With HSE06 hybrid DFT, we obtain for CdHgSi2P4 (I-4) a theoretical lowest direct bandgap of 2.006 eV and a hole conductivity effective mass (directional harmonic mean) of 0.286 m_0. With HSE06 hybrid DFT, we obtain for In4GaPAs4 (Imm2) a theoretical lowest direct bandgap of 0.583 eV. With HSE06 hybrid DFT, we obtain for Cd2SnPbP3Sb (P1) a theoretical lowest direct bandgap of 0.266 eV. With HSE06 hybrid DFT, we obtain for InGa3As3Sb (P3m1) a theoretical lowest direct bandgap of 0.180 eV. Calculations on Mg7Se5Te2 (R3m) with GW (G₀W₀@r2SCAN) yield a theoretical lowest direct bandgap of 3.182 eV. With DFT-LDA, we obtain for KHBr2 (I4/mcm) (shear strain of +3% between the [001] and [100] directions) a theoretical lowest direct bandgap of 4.070 eV. With WC, we obtain for tetragonal scheelite BiVO4 (I41/a) (-0.8% biaxial strain in the (001) plane) a theoretical lowest direct bandgap of 2.311 eV. Calculations on In2Ga3P4As (Cm) (-1% uniaxial strain along [100]) with r2SCAN meta-GGA yield a theoretical lowest direct bandgap of 1.306 eV. Calculations on Ba2ZrPdO6 (Fm-3m) with HSE06 hybrid DFT yield a theoretical lowest direct bandgap of 2.875 eV. With MS1, we obtain for CsIF6 (R-3) a theoretical lowest direct bandgap of 4.214 eV. Calculations on NaScO2 (R-3m) with B3LYP yield a theoretical lowest direct bandgap of 3.709 eV. Calculations on In4SiS4 (Cc) with HSE06 hybrid DFT yield a theoretical lowest direct bandgap of 1.037 eV. Calculations on Al7PSb6 (I-4m2) with r2SCANh yield a theoretical lowest direct bandgap of 1.621 eV. Calculations on BaP2O4H4 (Ccce) (uniaxially strained by -1% along [001]) with MS-B86bl yield a theoretical lowest direct bandgap of 5.916 eV. Calculations on Ge3Cl2Br4 (P-3m1) ((0001) in-plane biaxial strain of +1.2%) with r2SCAN+rVV10 yield a theoretical lowest direct bandgap of 2.556 eV. With GLLB-SC, we obtain for C4H4O2 (P-1) (2 GPa) a theoretical lowest direct bandgap of 6.063 eV. With HSE06 hybrid DFT, we obtain for MgCd3Se4 (C2/m) (uniaxially strained by +3% along [100]) a theoretical lowest direct bandgap of 0.840 eV, a total energy per atom referenced to zero strain of 5.126 meV/atom and a uniaxial stress (tension positive) of 2.581 GPa. Calculations on Ca3PbSn2O9 (P-3m1) with optPBE-vdW yield a theoretical lowest direct bandgap of 0.894 eV. Calculations on MgGa2Te4 (I422) with HSE06 hybrid DFT yield a theoretical lowest direct bandgap of 0.215 eV. Calculations on C10H7Bi3 (P-1) (in the unit cell of C10H7Sb3) with HSE06+D3 yield a theoretical lowest direct bandgap of 1.257 eV. With GLLB-SC, we obtain for CaPbSn2O6 (Pmm2) (at 12 GPa) a theoretical lowest direct bandgap of 5.442 eV. With r2SCANh, we obtain for Ba2HfSe4 (P21/m) (shear strain of +3.38% between the [100] and [010] directions) a theoretical lowest direct bandgap of 3.104 eV. Calculations on MoS3 (Pnma) ((001) in-plane biaxial strain of -1.2%) with HSE06 hybrid DFT yield a theoretical lowest direct bandgap of 1.834 eV. Calculations on C14H6Mn2O6 (P-1) (6 GPa) with r2SCAN+D3(BJ) yield a theoretical lowest direct bandgap of 2.779 eV. With HSE06 hybrid DFT, we obtain for CdSn4Se5 (I4/m) (3 GPa) a theoretical lowest direct bandgap of 0.351 eV. Calculations on C20H8N2S4 (P21/c) (2 GPa) with DFT-LDA yield a theoretical lowest direct bandgap of 1.875 eV. With M11, we obtain for Pb3ZnSSe3 (Amm2) (2 GPa) a theoretical lowest direct bandgap of 4.996 eV. With DFT-LDA, we obtain for C2H12Ga2N2 (P21/c) (2 GPa) a theoretical lowest direct bandgap of 4.428 eV. With HSE06 hybrid DFT, we obtain for Sr2CuSb (Fm-3m) a theoretical lowest direct bandgap of 0.601 eV and a hole conductivity effective mass (directional harmonic mean) of 0.104 m_0. With HSE06+D3(BJ), we obtain for C4H9NO4Se (Pc) ((001) in-plane biaxial strain of +1.6%) a theoretical lowest direct bandgap of 5.315 eV and a hole conductivity effective mass (directional harmonic mean) of 2.451 m_0. Calculations on C18H10S2 (P21/c) with GW (G₀W₀@r2SCAN) yield a theoretical lowest direct bandgap of 3.985 eV. With HSE06+D3(BJ), we obtain for CH7P7O4 (Pc) a theoretical lowest direct bandgap of 2.399 eV.